{"compound": "HgZnSe2", "system": "film with its surfaces parallel to the (100) planes, ~11 Å thick ({10-10} of the parent hexagonal lattice)", "method": "HSEsol", "calculated band gap [eV]": 1.66}
{"compound": "W2CoNi", "space_group": "C2/m, #12", "system": "(010) surface plane, thickness t = 6.9 Å", "method": "DFT-PBEsol", "remark": "doubtful", "density of states within about 0.2 eV of the Fermi level [states/eV per atom]": 1.109, "spin polarisation near the Fermi level [%]": -2.79, "largest spin moment on one atom [μB]": 0.907}
{"compound": "HfZr7S4", "space_group": "Cmc21", "system": "far pair", "method": "DFT-r2SCAN", "shortest distance between the two Hf atoms [Å]": 6.271}
{"compound": "MgSeO3", "space_group": "Pnma, #62", "method": "DFT-r2SCAN", "calculated widest gap near the Fermi level [eV]": 4.584, "calculated gap between filled and empty levels [eV]": 4.584}
{"compound": "SrMg9Y2", "space_group": "R-3m", "system": "neutral Mg-on-Y antisite, 48-atom cell", "method": "DFT-r2SCAN", "mean outward shift of the defect site's first shell of neighbours [Å]": -0.001, "largest shift of a host atom [Å]": 0.045}
{"compound": "HfZr2S4Se2", "space_group": "P-3m1, #164", "system": "neutral S-on-Se antisite defect, 36-atom cell, chemical potentials of the pure elements", "method": "rev-vdW-DF2", "remark": "doubtful: it includes the strain energy of another functional's geometry", "formation energy [eV]": -0.58}
{"compound": "MgCu2F8", "space_group": "I422, #97", "system": "Zn on the Cu site, 1 in every 8 substituted", "method": "r2SCAN+D3(BJ)", "net spin moment of the cell [μB]": 1, "largest spin moment on one atom [μB]": 0.278}
{"compound": "B4As3P", "space_group": "P63mc, #186", "method": "GFN1-xTB (tight binding)", "highest zone-centre vibration of the computed cell [cm⁻¹]": 732.0, "energy of mixing from BP and BAs in the P63mc structure [meV/atom]": 5.169}
{"compound": "BaPtO3", "space_group": "P63mc, #186", "method": "DFT-PBEsol", "remark": "doubtful", "electron effective mass [m_e]": 1.32}
{"compound": "WMoGe4", "space_group": "P4/mmm, #123", "system": "(110) surface plane, thickness t = 4.7 Å", "method": "vdW-DF3-opt1", "remark": "doubtful: it includes the strain energy of another functional's geometry", "surface energy [J/m2]": 1.78}
{"compound": "Ti3MoCo2", "space_group": "P4/mmm, #123", "system": "(101) surface plane, thickness t = 11.4 Å", "method": "HISS", "calculated band gap [eV]": 0.00}
{"compound": "Ga4Al3InAs6Sb2", "space_group": "Cm", "method": "DFT-PBEsol", "formation energy [eV/atom]": -0.25}
{"compound": "CmCl3", "space_group": "P63/m, #176", "system": "(0001) surface plane, thickness t = 6.2 Å", "method": "HISS", "largest spin moment on one atom [μB]": 6.838}
{"compound": "BiSbSe2Te", "space_group": "P21/m, #11", "system": "freestanding sheet, 2-layer slab", "method": "DFT (LDA)", "calculated band gap [eV]": 0.46, "lab value": "bulk BiSbSe2Te (phase not stated): band gap 0.3 eV (single crystal, approximate, bulk gap of topological insulator)"}
{"compound": "Cs2TaI6", "space_group": "Fm-3m", "method": "optPBE-vdW", "density of states within about 0.2 eV of the Fermi level [states/eV per atom]": 1.076}
{"compound": "Heusler MnCo2Ge", "system": "Ni on the Ge site, 1 in every 8 substituted", "method": "DFT-r2SCAN", "density of states within about 0.4 eV of the Fermi level [states/eV per atom]": 0.440, "spin polarisation near the Fermi level [%]": 35.49, "net spin moment of the cell [μB]": 42, "largest spin moment on one atom [μB]": 3.232}
{"compound": "scheelite LaNbO4", "system": "(101) surface plane, thickness t = 4.9 Å", "method": "DFT-r2SCAN", "ionization potential [eV]": 7.04}
{"compound": "Ni2Si3", "space_group": "P63/mmc, #194", "system": "neutral Ni vacancy, 40 atoms per supercell", "method": "DFT-r2SCAN", "density of states within about 0.4 eV of the Fermi level [states/eV per atom]": 0.273}
{"compound": "CaMg4La5", "space_group": "P4/mmm", "method": "HISS", "density of states within about 0.2 eV of the Fermi level [states/eV per atom]": 0.877}
{"compound": "Cr2Ga2SeS5", "space_group": "Cm, #8", "method": "r2SCAN+rVV10", "formation energy [eV/atom]": -0.95}
{"compound": "Ba5ZnIn2", "space_group": "Pbam", "system": "(010) surface, 14.1 Å film", "method": "DFT-HSE06", "work function [eV]": 2.05}
{"compound": "ScHfSn", "space_group": "P4/nmm, #129", "method": "DFT-HSE06", "density of states within about 0.2 eV of the Fermi level [states/eV per atom]": 0.416}
{"compound": "Ti5NiSb3", "space_group": "P63/mcm, #193", "method": "r2SCAN+SOC", "density of states within about 0.4 eV of the Fermi level [states/eV per atom]": 0.718}
{"compound": "RbAu2AsS4", "space_group": "I222, #23", "method": "r2SCAN+SOC", "calculated widest gap near the Fermi level [eV]": 1.422, "calculated gap between filled and empty levels [eV]": 1.422}